{"formula": "CsPbSiO3F", "sg": "P-6m2", "xc": "evGW0@r2SCAN", "calculated direct band gap [eV]": 5.596}